Simulation summary

the rhombohedral Mo$_{3}$W (0001) surface in R-3m (5.4 Å thick layer) was studied in rSCAN (remark: doubtful: it includes the strain energy of another functional's geometry), where its surface energy equals 3.38 J/m2.

Within GGA-PBE, the orthorhombic MoTi (010) surface in Cmmm (7.0 Å thick layer) is found to have a surface energy of 2.19 J/m2.

Se substituting for As (6-fold site) in As2S3 in C2/m (1 in 12) was studied in r²SCAN+D3(BJ) (remark: doubtful), where its substitution energy equals 1.70 eV.

Within GGA-PBEsol, a nanosheet of GaSe is found to have a lattice constant a of 3.753 Å, a mean distance to the nearest neighbour of 2.455 Å, a height between the outermost atoms of 4.810 Å and a mean distance from Se to its 3 nearest neighbours of 2.469 Å.